compound	space group	theory	mean electron effective mass [electron masses]
As2P	C2/m	r²SCAN+rVV10	0.35
C10H14CoN4O8	P-1	r²SCAN+rVV10	1.90
nickel metavanadate	P4₂/mnm	r²SCAN+U	1.70
BiSe2	P1	r²SCAN+rVV10	0.30